{"compound": "N(CH3)2-covered Si-terminated NbSi2(10-12)", "system": "in-plane cell area 1.53 nm²", "method": "rev-vdW-DF2", "remark": "not checked against measurements; the surface itself rearranges; a forced packing, past saturation; may be far too high, as forms that rebuild the surface were set aside", "mean formation energy per adsorbate (7.8 per nm², against CH4(g), NH3(g) and H2(g)) [eV]": 2.71}
{"compound": "adsorbed layer of Br atoms on Mo(110)", "system": "in-plane cell area 1.12 nm²", "method": "r²SCAN+rVV10//rev-vdW-DF2", "mean formation energy per adsorbate (8.0 per nm², against Br2(g)) [eV]": -2.76, "mean formation energy per adsorbate (8.9 per nm², against Br2(g)) [eV]": -2.60, "mean formation energy per adsorbate (10.7 per nm², against Br2(g)) [eV]": -2.24}
{"compound": "an adlayer of atomic I on Al-terminated RuAl(100)", "system": "1.07 nm² cell", "method": "r²SCAN+rVV10//rev-vdW-DF2", "remark": "not checked against measurements", "mean formation energy per adsorbate (6.5 per nm², against I2(g)) [eV]": -1.81, "mean formation energy per adsorbate (7.4 per nm², against I2(g)) [eV]": -1.59, "mean formation energy per adsorbate (8.4 per nm², against I2(g)) [eV]": -1.42}
{"compound": "surface-bound SiF on the Si-terminated (112) plane of tetragonal-phase WSi2", "system": "in-plane cell area 1.24 nm²", "method": "r²SCAN+rVV10//rev-vdW-DF2", "remark": "not checked against measurements; the surface itself rearranges", "mean formation energy per adsorbate (4.8 per nm², against HF(g), SiH4(g) and H2(g)) [eV]": -1.48, "mean formation energy per adsorbate (8.0 per nm², against HF(g), SiH4(g) and H2(g)) [eV]": -1.41, "mean formation energy per adsorbate (11.3 per nm², against HF(g), SiH4(g) and H2(g)) [eV]": -1.26}
{"compound": "acac-covered Al3Sc(111) with Al/Sc termination", "system": "2.03 nm² cell, acac: acetylacetonate", "method": "RPBE//rev-vdW-DF2", "remark": "not checked against measurements; the surface itself rearranges", "mean formation energy per adsorbate (3.4 per nm², against CH4(g), H2O(g) and H2(g)) [eV]": 5.84}
{"compound": "overlayer of N atoms on HfSi(210) (Si termination, b < c < a)", "system": "in-plane cell area 1.07 nm²", "method": "rev-vdW-DF2", "remark": "not checked against measurements; the surface itself rearranges; may be far too high, as forms that rebuild the surface were set aside", "mean formation energy per adsorbate (15.9 per nm², against N2(g)) [eV]": -1.18, "mean formation energy per adsorbate (16.8 per nm², against N2(g)) [eV]": -1.11}
{"compound": "an adlayer of atomic O on Si-terminated Mo3Si(110)", "system": "1.35 nm² cell", "method": "RPBE//rev-vdW-DF2", "remark": "not checked against measurements; the surface itself rearranges; may be far too high, as forms that rebuild the surface were set aside", "mean formation energy per adsorbate (17.0 per nm², against O2(g)) [eV]": -2.50}
{"compound": "SiF-covered Si-terminated Mo5Si3(110)", "system": "in-plane cell area 1.01 nm²", "method": "r²SCAN+rVV10//rev-vdW-DF2", "remark": "not checked against measurements", "mean formation energy per adsorbate (1.0 per nm², against HF(g), SiH4(g) and H2(g)) [eV]": -1.69, "mean formation energy per adsorbate (4.0 per nm², against HF(g), SiH4(g) and H2(g)) [eV]": -1.60, "mean formation energy per adsorbate (8.0 per nm², against HF(g), SiH4(g) and H2(g)) [eV]": -1.53, "mean formation energy per adsorbate (9.9 per nm², against HF(g), SiH4(g) and H2(g)) [eV]": -1.45, "mean formation energy per adsorbate (11.9 per nm², against HF(g), SiH4(g) and H2(g)) [eV]": -1.26}